{"formula": "monoclinic BaSiS₃", "sg": "C2/m, monoclinic", "xc": "r²SCAN", "mean first-shell distance at the S site [Å]": 2.124}
{"formula": "monoclinic Cd₂PbRb₂S₄", "sg": "C2/m, monoclinic", "xc": "HSE06", "mean first-shell distance at the S site [Å]": 2.583}
{"formula": "monoclinic lanthanum disulphide", "sg": "C2/m, monoclinic", "xc": "HSE06", "mean first-shell distance at the S site [Å]": 2.731}
{"formula": "monoclinic strontium tetrasulfide", "sg": "C2/c, monoclinic", "xc": "PBEsol", "mean first-shell distance at the S site [Å]": 2.010}
{"formula": "monoclinic Ag₄SrBa₃S₆", "sg": "Cm, monoclinic", "xc": "HSE06", "mean first-shell distance at the S site [Å]": 2.807}
{"formula": "monoclinic InTl₂Sc₃S₆", "sg": "C2/m, monoclinic", "xc": "r²SCAN", "mean first-shell distance at the S site [Å]": 2.747}